Compound & Case & Method & Remark & Result \\
\hline
orthorhombic Hf0.5Zr0.5O2(100) on amorphous SiO2 & O vacancy (charge +2; 5.9 Å into the orthorhombic Hf0.5Zr0.5O2 from the interface; nearest its centre are O at 2.2 Å, Zr at 2.3 Å and Hf at 2.3 Å) in a stack & PBEsol on HSE06 geometries & atoms' shifts narrowly missed their lab check; one small model of the interface; the alloy is an ordered stand-in & initial-state O 1s BE shift due to the defect for the atom with the 3rd highest of 3 distinct values 2.8 Å from its center 0.19 eV; initial-state O 1s core-level binding-energy shift from the defect, 2-atom mean at 2.8 Å from the defect's centre, sort ranked 2nd highest in value of 3 there 0.32 eV; defect-induced ΔEB(O 1s) (initial state, one atom 2.8 Å from the defect center, highest of 3 distinct values there) 0.42 eV; defect-induced ΔEB(O 1s) (initial state, averaged over 2 atoms 3.0 Å from the defect center) 0.24 eV; defect-induced initial-state ΔEB(O 1s) for one atom at a distance of 3.1 Å from the defect center 0.28 eV; defect-induced initial-state ΔEB(Hf 4f) for one atom at a distance of 3.3 Å from the defect center 0.19 eV \\
HfO2/SiO2/Si(001) & Si dangling bond (backed by two Si and one O) with Al in place of the Si (charge 0; 0.7 Å into the Si from the Si/SiO2 interface at the channel's upper face; nearest its centre are Al at 0.0 Å, O at 1.7 Å and Si at 2.4 Å) in a stack & PBEsol on HSE06 geometries & atoms' shifts narrowly missed their lab check; one small model of the interface & defect-induced initial-state ΔEB(O 1s) for one atom at a distance of 1.7 Å from the defect center -0.59 eV; defect-induced ΔEB(Si 2p) (initial state, averaged over 2 atoms 2.4 Å from the defect center) -0.15 eV; defect-induced initial-state ΔEB(O 1s) for one atom at a distance of 3.0 Å from the defect center 0.28 eV; defect-induced initial-state ΔEB(Si 2p) for one atom at a distance of 3.1 Å from the defect center -0.27 eV; defect-induced initial-state ΔEB(O 1s) for one atom at a distance of 3.4 Å from the defect center 0.13 eV; defect-induced initial-state ΔEB(Si 2p) for one atom at a distance of 3.4 Å from the defect center 0.08 eV \\